First-principles data

Calculations on an ultrathin sheet of CdCl6Si with MACE-MPA-0 (machine-learned potential) yield a minimum optical phonon frequency ω_min at the Γ point (imaginary modes negative) of 55.87 cm^-1.
With PET-OMat-S (machine-learned potential), we obtain for NiSnTi2 (space group Ama2) a minimum optical phonon frequency ω_min at the Γ point (imaginary modes negative) of 67.77 cm^-1.
With rigid-ion Morse (force field), we obtain for Mg3O4Zn (space group C2/m) (+1% biaxial strain in the (001) plane) (remark: without LO-TO splitting) a highest phonon wavenumber at q = 0 (without LO–TO splitting) of 684 cm^-1.
Calculations on hexagonal BN (+3.6% uniaxial strain along [1-100], other dimensions held) with rev-vdW-DF2 yield a mean NN distance of 1.466 Å, a distance from boron to the closest atom in its first coordination shell of 1.466 Å and a distance from B to its farthest first-shell neighbor of 1.494 Å.